Simulation summary

Te3SeO8 (space group Pm) by PBEsol (remark: doubtful: it includes the strain energy of another functional's geometry) => formation energy -0.79 eV per atom
Cs6Au4BrCl (space group I4/mmm) by rev-vdW-DF2 => formation energy -0.89 eV per atom
chromium aluminum gallium sulfide (Cr2AlGaS6) (space group Cm) by rVV10 => formation energy -0.92 eV per atom
Hg3BeSe2Te2 (space group R3m) by r²SCAN => formation energy -0.21 eV per atom
InPO2S2 (space group P1) by MS2 (remark: doubtful: it includes the strain energy of another functional's geometry) => formation energy -1.21 eV per atom
K2NaBi (space group F-43m) by mBEEF => formation energy -0.40 eV per atom
magnesium tantalum oxide (MgTa2O6) (space group C2/m) by MS0 (remark: doubtful: it includes the strain energy of another functional's geometry) => formation energy -2.94 eV per atom
lead tin selenide (Pb3SnSe4) (space group R-3m) by r²SCAN => formation energy -0.61 eV per atom
intermetallic Y2Ag3AuIn2 (space group P-4m2) by TM => formation energy -0.47 eV per atom
iron nickel silicide (FeNiSi8) (space group Cmmm) by HSE06 => formation energy 0.01 eV per atom
Mg3Zn5S5Se3 (space group P3m1) by GAM (remark: doubtful: it includes the strain energy of another functional's geometry) => formation energy -0.75 eV per atom
Zn2IBr3 (space group P-4m2) by AM05 (remark: doubtful: it includes the strain energy of another functional's geometry) => formation energy -0.22 eV per atom